First-principles data

| crystal | symmetry | system | functional | remark | result |
|---|---|---|---|---|---|
| SrLaO4 | Cm | +0.75% biaxial strain in the (100) plane | WC | doubtful: the average over energy may be far from the value at the Fermi level itself, and can even change the other way | density of states within about 0.2 eV of the Fermi energy 1.134 states/eV per atom |
| tetragonal HfMnAu4 | No. 123 | pressure: 4 GPa | HSE12s | - | density of states within about 0.2 eV of the Fermi energy 0.265 states/eV per atom; DOS spin polarization near EF 15.56 %; maximum local spin moment 4.594 μB |
| cubic MgGaPd2 | No. 225 | - | r²SCAN | - | density of states within about 0.2 eV of the Fermi energy 0.372 states/eV per atom; mean carrier speed at the Fermi energy 9.216 10⁵ m/s; Drude plasma energy ħω_p averaged over directions 7.817 eV; mean ρ0 × λ over crystal directions 7.951 10⁻¹⁶ Ω m² |
| tetragonal CaMgZn2Al | No. 119 | biaxially strained by +1.5% in the (001) plane, cell otherwise fixed | r²SCAN | - | density of states within about 0.2 eV of the Fermi energy 0.464 states/eV per atom; total energy per atom referenced to zero strain 3.377 meV per atom; half-trace of the in-plane stress tensor (compression negative) 1.674 GPa |
| tetragonal Ti4C3 | No. 139 | - | r²SCAN+D3(BJ) | - | density of states within about 0.2 eV of the Fermi energy 0.351 states/eV per atom |
| tetragonal HfRu2Ti | No. 123 | in the unit cell of HfRu2In | rSCAN | - | density of states within about 0.2 eV of the Fermi energy 0.223 states/eV per atom; mean carrier speed at the Fermi energy 6.408 10⁵ m/s |
| tetragonal BaAg2Si2 | No. 139 | -1% equibiaxial strain in (110) | r²SCAN+SOC | - | density of states within about 0.2 eV of the Fermi energy 0.354 states/eV per atom; total energy per atom referenced to zero strain 1.782 meV per atom; half-trace of the in-plane stress tensor (compression negative) -1.337 GPa |
| rhombohedral MgCd2Sn2Se5 | No. 160 | - | r²SCAN | - | density of states within about 0.2 eV of the Fermi energy 0.020 states/eV per atom |
| orthorhombic Pt2CdZn | No. 47 | in the unit cell of Pt2AgZn | HSE06 | - | density of states within about 0.2 eV of the Fermi energy 0.208 states/eV per atom; mean carrier speed at the Fermi energy 11.77 10⁵ m/s |
| tetragonal PbSiP2 | No. 122 | - | SCAN+rVV10 | - | density of states within about 0.2 eV of the Fermi energy 0.016 states/eV per atom |
| tetragonal In4GeS3 | No. 139 | - | HSE12 | - | density of states within about 0.2 eV of the Fermi energy 0.218 states/eV per atom; VRH shear modulus G 36.43 GPa; Hill Young's modulus EH 92.91 GPa; elastic stiffness constant C11 122.5 GPa; elastic stiffness constant C12 41.23 GPa; elastic stiffness constant C13 40.76 GPa |
| cubic LiNi2Sb | No. 225 | - | MS2 | - | density of states within about 0.2 eV of the Fermi energy 0.556 states/eV per atom; mean carrier speed at the Fermi energy 5.637 10⁵ m/s |